{"formula": "Al3BGa3In2N12Sc3", "sg": "P3", "xc": "BLYP", "remark": "doubtful: it includes the strain energy of another functional's geometry", "ΔE_mix vs. P31m Sc3Ga5BAl3N12 and P31m Sc3In5BAl3N12 [meV atom⁻¹]": -11.94}